Calculated properties

## W$_2$B in #140, (001)-plane biaxial strain: -3%
PBE results
DOS near E$_F$ (about ±0.2 eV): 0.554 states/eV per atom
energy relative to the unstrained structure: 38.64 meV atom⁻¹
mean biaxial stress (tension positive): -17.13 GPa

## MgFeAu in #38, at a pressure of 5 GPa
PBEsol results
density of states at the Fermi level: 0.785 states/eV per atom
near-E$_F$ spin polarization: -60.88 %
largest local magnetic moment (spin contribution): 2.659 Bohr magnetons

## tetragonal CsO2 in I4/mmm, at 2 GPa
PBE results
(ρλ)_ab: 22.18 10⁻¹⁶ Ω m²
ρλ figure of merit for c-axis transport: 7.968 10⁻¹⁶ Ω m²

## MgLa$_2$P$_2$Te in #187
PBE results
remark: doubtful: the cell is unstable against strain in DFT
stiffness matrix element C11: 62.03 GPa
stiffness matrix element C12: 32.93 GPa
stiffness matrix element C13: 32.02 GPa
stiffness matrix element C33: 86.19 GPa
stiffness matrix element C44: -12.44 GPa